First-principles data

With r²SCAN+rVV10, we obtain for the band of the In-O stretch of OH bonded to Hf and In (one mode per cell) at the reacting site after the step O-HfCl3* + H2O → O-HfCl2(OH)* + HCl (earlier: HfCl4 binds at O-H and loses Cl as HCl) on amorphous InGaZnO4 surface model (OH coverage = 6.9 nm⁻²) (supercell cross-section 1.2 nm²) (remark: not checked against measurements; one small patch, and a learned potential made the glass; other bonds also changed, which the equation doesn't show; the product may have lower forms) an infrared intensity (per cell, field normal to the surface) of 11 km/mol. Calculations on the ligand transfer F* + SiCl(CH3)3 → Cl* + SiF(CH3)3, which hands Cl to a top Hf atom (originally bonded to 5 F and 1 O) on amorphous-phase HfO2, θ(F) = 6.7 nm⁻² (1.19 nm^2 surface supercell) with r²SCAN+rVV10 (remark: one patch of a glass that a learned potential made; the surface is metastable, as it has a lower form) yield a zero-point correction to the activation barrier (from the adsorbed state) of -0.02 eV, a zero-point correction to the transition-state energy (relative to the separated reactants) of -0.01 eV, a zero-point correction to the adsorption energy before reaction of 0.01 eV and a zero-point correction to the reaction energy (from the separated reactants to the separated products) of 0.01 eV. Calculations on the etch step (*Si)3SiCl + HF(g) → (*Si)2SiClF + *SiH (HF breaking the Si-Si back bond) on Si(111), with one H on each top Si atom (1.15 nm² cell) with rev-vdW-DF2//r²SCAN+rVV10 (remark: not checked against measurements; other bonds change too) yield a reaction energy (from the separated reactants to the product) of -0.18 eV. Calculations on the transition state of the gas-phase reaction RuCp2 + Si(OCH3)(OSiH3)3 → Ru(CH3O)Cp + Si(OSiH3)3(cyclo[CHCHCHCHCH]) (singlet path, step 2 of 2; second reactant: a molecular model of a methoxy group; surface modeled: silica) with ωB97X-D3(BJ) (remark: another of the model's groups binds in the highest saddle, which may lie too low) yield a magnitude of the imaginary frequency of 172 cm-1, a Ru-O distance (additional bond between the two reactants) of 2.18 Å, a Ru-O Mayer bond order (additional bond between the two reactants) of 0.26, a C-Si distance (additional bond between the two reactants) of 2.20 Å, a C-Si Mayer bond order (additional bond between the two reactants) of 0.45 and a total Hirshfeld charge on the first reactant's atoms of 0.29 e. Calculations on Mo on the Ru site at the Σ3 (111)[1-10] symmetric tilt grain boundary of CsCl-type RuAl (6.49 at/nm² of solute) with PBEsol + Landauer transport (remark: the same calculation in r2SCAN missed its lab check on pure metals' clean boundaries; may not be converged) yield a specific resistance added to the clean boundary's of 1.05 fΩ m², a specific resistance of 2.55 fΩ m², a mean electron reflection probability of 77.9 % and a Landauer conductance per area of 0.3059 ×10¹⁵ S/m². Calculations on RuSi [Pm-3m] (biaxial tension, εxx = εyy, σzz = 0, z ⊥ (100)) with DFT (r2SCAN) (remark: past the first instability in r2SCAN) yield an in-plane normal stress (along [010], at the highest stress, positive in tension) of 43.1 GPa, an in-plane normal stress (perpendicular to [010] in the plane, at the highest stress, positive in tension) of 43.1 GPa, a shortest Ru-Ru distance (among the unstrained crystal's neighbours, at the highest stress) of 2.75 Å, a longest Ru-Ru distance (among the unstrained crystal's neighbours, at the highest stress) of 3.32 Å, a shortest Si-Si distance (among the unstrained crystal's neighbours, at the highest stress) of 2.75 Å and a longest Si-Si distance (among the unstrained crystal's neighbours, at the highest stress) of 3.32 Å. With RPBE//rev-vdW-DF2, we obtain for the reaction Al(Me-amd)I2* → AlI2* + Me-amd* on Al/Cu-terminated θ-CuAl2(101) (Me-amd: N,N'-dimethylacetamidinate) an activation barrier from the adsorbed reactant of 0.34 eV and an energy of the transition state relative to the gas-phase reactant of 0.26 eV. Calculations on Cd on Ga's site next to interstitial F in wurtzite GaN [P63mc] (charge -1, spin 1/2, about C1 symmetry) with PBEsol on HSE06 geometries yield a net spin on all the Cd atoms of 0.03 electrons, a net spin on all the F atoms of 0.05 electrons, a net spin on all the Ga atoms of 0.01 electrons and a net spin on all the N atoms of 0.91 electrons. Calculations on a Si dangling bond (backed by three Si, a centre of the Pb family) near the interface of SiO2 on Si(001) (model 3) (0.9 Å into the Si from interface 1, total charge 0, reaction: Si-H + HF → Si-F + H2) with RPBE (remark: one path at one site in one model; the products have a lower arrangement; not checked against measurements) yield an energy of the final state relative to the neutral passivated site alone and HF in the gas of -0.19 eV. Calculations on the etch step (*CH2)SiF3 + HF(g) + H2O(g) → *CH3 + H2O(g) + SiF4(g) (HF breaking the last Si-C back bond, with H2O as the proton's relay) on α-cristobalite SiO2(101) at a single-silanol coverage of 4.9 groups/nm² (supercell cross-section 1.63 nm²) with transition-state theory on r²SCAN+rVV10 (remark: this method missed its lab check on barriers) yield a log10 of the rate constant of crossing the barrier in s⁻¹ (from the adsorbed state, 25 °C) of -15.2, a log10 of the rate constant of crossing the barrier in s⁻¹ (from the adsorbed state, 250 °C) of -3.3 and a log10 of the rate constant of crossing the barrier in s⁻¹ (from the adsorbed state, 600 °C) of 3.0. With hybrid DFT (HSE06), we obtain for Re substituting for Zn in MgZn3Se4 [P-43m] (chemically ordered alloy) (remark: a charge may not be stable) a highest stable charge of 3 e. With G0W0@ωB97X-D3(BJ)//ωB97X-D3(BJ), we obtain for gaseous Al(NEt2)3 (name: tris(diethylamido)aluminium) (remark: not checked against measurements) a binding energy of occupied level 14 (counted from the highest, with levels of like energy grouped) of 16.0 eV, a binding energy of occupied level 15 (counted from the highest, with levels of like energy grouped) of 18.8 eV, a binding energy of occupied level 16 (counted from the highest, with levels of like energy grouped) of 19.2 eV, a binding energy of occupied level 17 (counted from the highest, with levels of like energy grouped) of 20.3 eV, a binding energy of occupied level 18 (counted from the highest, with levels of like energy grouped) of 22.6 eV and a binding energy of occupied level 19 (counted from the highest, with levels of like energy grouped) of 24.1 eV.